Calculated properties

## Pd₂Pt in I4/mmm, No. 139, in the PtNi₂ lattice
GGA-PBE results
average nearest-neighbor distance: 2.575 Å
⟨dNN⟩ (Pd site, 12-fold coordination): 2.614 Å

## PbF₂ in P2₁2₁2₁, No. 19, in the SnF₂ lattice
GGA-PBEsol results
average nearest-neighbor distance: 2.314 Å
⟨dNN⟩ (Pb site, 4-fold coordination): 2.351 Å

## cubic LuH₂, ε_biax = +1.5% in the (110) plane, all other strains zero
r²SCAN results
average nearest-neighbor distance: 2.178 Å
smallest first-neighbour distance of lutetium: 2.178 Å
longest Lu bond length in the first coordination shell: 2.190 Å

## cubic perovskite ZrBaO₃, uniaxial strain ∥ [111]: +2%, transverse dimensions constant
GGA-PBEsol results
average nearest-neighbor distance: 2.276 Å
smallest first-neighbour distance of barium: 2.958 Å
longest Ba bond length in the first coordination shell: 2.997 Å